Calculated properties

formula	space group	case	theory	remark	result
UAl3	No. 139	-	r2SCAN	-	net magnetization 0.00 Bohr magnetons per atom
V2O5·3H2O	No. 1	-	r2SCAN	-	bulk modulus K 35 GPa
(01-12) Sr3HfGe2O9 surface	No. 164	-	r2SCAN	-	E_surf 1.11 J/m2
BeHfO3	No. 62	-	r2SCAN	-	mean atomic volume 8.7 Å^3/atom
AlTaO4	No. 88	-	HSE06	-	theoretical direct gap Eg^dir 5.33 eV; theoretical band gap with SOC 5.28 eV
(014) Cs6Pb5GaBr18 surface	No. 2	-	r2SCAN+rVV10	-	E_surf 0.23 J/m2
BaSc3Ru2Ge	I4/mmm	-	r2SCAN	-	modulus of rigidity 37 GPa; elastic modulus 94 GPa
PtV2O6	No. 15	-	r2SCAN+U	-	mean atomic volume 13.8 Å^3/atom
LiScRh4Ga2	No. 166	-	r2SCAN	-	ΔEf -0.81 eV per atom
(010) Ag2In8Sb4As3Te3 surface	No. 5	slab: large	RPBE	-	RPBE adsorption energy of H -0.62 eV; RPBE adsorption energy of Cl -0.46 eV; hydrogen adsorption energy minus chlorine adsorption energy calculated with the RPBE functional -0.16 eV
TaAlGe	No. 63	-	PBEsol	-	net magnetization 0.00 Bohr magnetons per atom
(10-17) CsYO2 surface	No. 166	-	r2SCAN+rVV10	-	E_surf 0.62 J/m2
Ra4Bi2RhIrO10	No. 5	-	r2SCAN	-	modulus of rigidity 39 GPa; elastic modulus 102 GPa
GeAs2Te4	P63mc	-	HSE06	-	theoretical direct gap Eg^dir 0.58 eV
AcInO3	No. 74	-	HSE06	-	theoretical direct gap Eg^dir 3.89 eV; theoretical band gap with SOC 3.89 eV
ThCuAsO	No. 129	-	HSE06	-	theoretical band gap Eg 0.00 eV
CaLaPd2	No. 26	-	r2SCAN	-	ΔEf -0.78 eV per atom
Zr3CoSi3	No. 62	-	r2SCAN	-	mean E_vac for a set of vacancies 2.10 eV
Ac3Si6N11	No. 59	-	HSE06	-	theoretical band gap Eg 4.05 eV
ScTaW2C4	Pnma	-	r2SCAN	-	min. plasma freq. over all directions 1.09 eV; maximum plasma frequency over all directions 1.73 eV; plasma energy along the a direction 1.09 eV; Drude plasma frequency for E ∥ b 1.73 eV; plasma frequency along the c axis 1.68 eV; rms electron velocity at the Fermi level 3.17 10⁵ m/s
orthorhombic SmMnO3	-	-	r2SCAN+U	-	modulus of rigidity 75 GPa; elastic modulus 196 GPa
V4P3S	No. 194	treated as non-magnetic	r2SCAN	-	mean atomic volume 13.2 Å^3/atom
Nd3AcCu4O12	No. 204	-	r2SCAN	-	mass loss as O2 in the first decomposition step 0.7 %
HfZr3O8	P-1	interstitial Li	r2SCAN, against HSE06's band edges	-	EC − ED 0.52 eV; ionisation energy of the defect's deepest level with respect to the closer band edge 0.52 eV
CoNi5Sn2	Amm2	-	r2SCAN	-	theoretical band gap Eg 0.00 eV
LiSr2Mg2AlN4	No. 11	-	an estimate of Ce³⁺'s light (r2SCAN+U ΔSCF and a learned potential's force constants)	-	predicted Stokes shift ΔS of the Ce³⁺ activator 0.19 eV; estimated FWHM of each of the two Ce³⁺ emission bands at 300 K 182 meV
LiMnP3O9	P212121	-	r2SCAN	-	ΔEf -2.37 eV per atom
Cu4Pd12S7	No. 217	-	RPBE	−0.05 eV on another face	RPBE adsorption energy of H -0.35 eV
MgWN2	No. 160	-	r2SCAN+rVV10	-	ρ 10.08 g/cm3; E_hull (compound itself excluded from the hull) 41 meV atom⁻¹; atomisation energy per atom 6.05 eV per atom
W2Be3Si	No. 212	-	r2SCAN	-	net magnetization 0.00 Bohr magnetons per atom
ZrC8	No. 191	-	r2SCAN	-	mean atomic volume 9.7 Å^3/atom
Li3Pd2H3	No. 194	-	r2SCAN	-	ΔEf -0.34 eV per atom